Calculated properties

r2SCAN+rVV10 run on Ga/Ru(10-10) (single adatom) (remark: this method missed its lab check on barriers; the program warned about an electronic state; the slab's magnetism may be an artefact) finished: minimum activation energy for surface diffusion by hopping = 0.412 eV
r2SCAN+rVV10 run on isolated Ta adatom on Ti(0001) under 3% biaxial compressive strain (remark: not checked against measurements; the clean slab's structure differs between functionals) finished: minimum activation energy for surface diffusion by hopping = 0.004 eV